Simulation summary

Fe7Al intermetallic in I4/mmm, no. 139 | r²SCAN+rVV10 | work of adhesion to Al(001) (r2SCAN+rVV10) 4.19 J m⁻² | r2SCAN+rVV10 wetting ratio with Al(001) 1.71